Calculated properties

Task: estimate the r2SCAN result for Au1 Ir1 N1 Sr2 (space group P4/mmm).
Answer: average Bader volume of Sr 18.2 Å³, average Bader volume of Ir 27.1 Å³, average Bader volume of Au 34.4 Å³ and average Bader volume of N 12.4 Å³

Task: estimate the r²SCAN+rVV10 result for S (space group P212121).
Answer: average Bader volume of S 24.5 Å³